First-principles data

Mn₃Si (space group Pm3̄m), in the Mn₃Ge lattice
functional: PBEsol+DMFT
theoretical band gap: 0.00 eV
measured: unstrained Mn3Si (Fm-3m): band gap = 0 eV (metallic, no gap)

HfSn₂Te₆ (space group C2/m), uniaxial strain ε = -1.5% along [001]
functional: r2SCAN+D3(BJ)
theoretical band gap: 0.00 eV